Simulation summary

formula  space group  system  method  remark  result
Mn substituting for Al at the Σ3 (112)[1-10] symmetric tilt grain boundary in NiAl with the CsCl structure  -  substituting on the most open Al site, one solute atom per 0.80 nm²  r2SCAN  not checked against measurements  E_seg relative to a substitutional site in bulk NiAl (negative if bound) 0.04 eV
Si  Fd-3m  ordered alloy with Al on 1 of 16 Si sites, neutral Si15Al cell of symmetry F-43m, in shear on (111) along [11-2], other stresses relaxed  PBEsol  -  true (Cauchy) shear stress when sheared by 1.4% 0.47 GPa; true (Cauchy) shear stress when sheared by 3.5% 1.18 GPa; true (Cauchy) shear stress when sheared by 7% 2.41 GPa; true (Cauchy) shear stress when sheared by 10.5% 3.58 GPa; true (Cauchy) shear stress when sheared by 14% 4.52 GPa; true (Cauchy) shear stress when sheared by 17.5% 5.18 GPa
gas-phase ion-pair formation e⁻ + BMe(OMe)2 → BMe(OMe)⁺ + OCH3⁻ + e⁻  -  -  r²SCAN-D4//ωB97X-D3(BJ)  not checked against measurements  0 K thermochemical limit for the reaction 9.86 eV
cubic gallium(III) phosphide  -  Co in an interstitial position, with the pure elements as reservoirs  r²SCAN with HSE06 band edges  a lower state may be missing; not checked against measurements  defect formation energy E^f for a mid-gap Fermi level 2.13 eV; energetically most favorable charge state, Fermi level halfway between VBM and CBM 1 e
SiHN(CH3)2 adsorbed on Si-terminated HfSi(210) (axes b < c < a)  -  -  rev-vdW-DF2  -  smallest bond length between N of the adsorbate and Hf of the surface 2.31 Å; shortest bond from adsorbate Si to surface Si 2.44 Å; smallest bond length between Si of the adsorbate and Hf of the surface 2.66 Å; C–N bond length in the adsorbate 1.48 Å; N–Si bond length in the adsorbate 1.88 Å; Si–H bond length in the adsorbate 1.51 Å
a-Ga-Zn-O (cation ratio Ga:Zn = 1:5)  -  Zn atom (bonded to 4 O; 3.24 Å from the defect) at interstitial H (charge +1; as a hydroxyl; nearest metals Zn at 2.3 Å, Zn at 2.4 Å, Zn at 2.5 Å, Zn at 2.7 Å and Zn at 3.0 Å)  r2SCAN  not checked against measurements; a learned potential made the glass; without the cell's charged background, about 0.2 eV higher per unit of positive charge; with the core hole its sign may differ  initial-state Zn 1s core-level binding energy shift relative to the Zn average in the defect-free film 0.29 eV; initial-state ΔBE(Zn 1s) vs. the same atom without the defect 0.07 eV
cyclo[CH(SiI)CHCHCHCH] adsorbed on Si-terminated tetragonal WSi2(112)  -  -  rev-vdW-DF2  -  Bader charge on the adsorbate (net) -2.30 e; ΔΦ (after minus before adsorption) at one adsorbate per 1.24 nm² -0.20 eV; upper end of the adsorbate's harmonic vibrational spectrum 2974 cm^-1
IGZO  P2/m, no. 10  W dopant on an In site next to H in an interstitial position, with its cations ordered, on the In site with 6 O neighbours at a mean 2.19 Å, net spin 1 μB at charge +3 and 2 μB at charge +2  r2SCAN  the pair isn't bound at some charges; such values missed their lab check  E_rel (q = +3, from the q = +2 geometry) 0.81 eV; dimensionless Huang–Rhys coupling constant S for the defect relaxing in charge state +3 from its charge +2 geometry 18; ħω_eff, charge state q = +3, along the +3/+2 configuration coordinate 38 meV; ħω_eff, charge state q = +2, along the +3/+2 configuration coordinate 35 meV; emission FWHM at 0 K for hole capture in charge state +2 0.46 eV
hydroxylated m-HfO2(-111) (2.3 terminal OH and 2.3 μ-OH per nm²)  -  band of the bend of OH bonded to two Hf (the lower in wavenumber of 2 such; 2 modes per cell) at the reacting site before the step O-H* + MoO2Cl2 → O-MoO2Cl* + HCl, 1.3 nm² cell  rev-vdW-DF2  not checked against measurements  infrared intensity I⊥ (per cell, field perpendicular to the surface plane) 49 km/mol
gas-phase reaction GaCl2(NHiPr) → GaCl2 + NHiPr  -  -  PBE0-D3(BJ)  not checked against measurements  enthalpy of bond dissociation at 298 K 324.5 kJ/mol; ΔS(298 K, 1 bar) for the reaction 190 J/(mol K)
zinc blende silicon carbide  -  N dopant on a C site next to a Si-site vacancy, 3C polytype, charge 0, spin 3/2, about C3v symmetry, nucleus: N with 3 Si at 1.78 Å, part of the defect, 3.45 Å from the atom with the most spin  PBEsol on HSE06 geometries  a state with opposed spins is lower; not HSE06's ground state  a_iso(¹⁴N) 3.29 MHz; ¹⁴N anisotropic hyperfine constant b (A∥ = a + 2b) 1.50 MHz; quadrupolar coupling constant CQ for nitrogen-14 -1.76 MHz; ∫(ρ↑ − ρ↓) dV over the atom's Voronoi cell 0.094 electrons
Si(OH)3-CH3 dissolved in water  -  before any attack on the bond shown by the dash  B3LYP-D4/C-PCM  -  silicon–carbon separation along the bond to the leaving group 1.842 Å
a-Ga-Zn-O (cation ratio Ga:Zn = 1:2)  -  O atom (bonded to 4 Zn; 3.21 Å from the defect) at interstitial H (charge -1; as a hydroxyl; nearest metals Zn at 2.5 Å, Zn at 2.7 Å, Zn at 2.8 Å, Ga at 2.9 Å and Ga at 3.0 Å)  LAK on r²SCAN geometries  such values missed their lab check; a learned potential made the glass; it may ionize in a larger cell; metals trap two of the electrons, and in HSE06 such forms are almost never as stable as charge +1  oxygen-17 quadrupolar coupling C_Q 2.74 MHz
Cu2CaGe2  I4/mmm, no. 139  r2SCAN structure  r²SCAN + Boltzmann transport with a constant mean free path  not checked against measurements  Δρ⊥/ρ0 (orbital, averaged over three axes, Bλ = 100 T·nm) 0.62 %; Δρ⊥/ρ0 (orbital, averaged over three axes, Bλ = 1000 T·nm) 21 %; longitudinal Lorentz-force magnetoresistance Δρ/ρ0 (three-axis mean, B × mean free path = 100 T nm) 0.21 %; longitudinal Lorentz-force magnetoresistance Δρ/ρ0 (three-axis mean, B × mean free path = 1000 T nm) 8.1 %
GaN(0001), with NH2 on three in four of the top Ga atoms and NH3 on the rest  -  surface N atom (bonded to 2 H and Ga; accepting 2 H bonds from N, donating 2 H bonds to N; level with the surface's top heavy atom; one of 9 alike)  r²SCAN+rVV10  the slab has an unscreened polarization field  interatomic distance between bonded N and H atoms 1.02 Å; interatomic distance between bonded N and Ga atoms 1.92 Å; shortest accepted hydrogen-bond distance r(H···A) with N as donor 2.04 Å; d_min(H···N) as H-bond donor 2.27 Å
one Ir adatom on a free-standing one-layer h-BN sheet with a single B vacancy whose 3 rim atoms are O in place of the host atoms  -  where it lands, in a periodic sheet of 71 atoms  HSE06+rVV10 on r²SCAN+rVV10 geometries  -  HOMO energy relative to the vacuum level on the atom's side -5.41 eV; LUMO level, with the atom-side vacuum level as zero -2.65 eV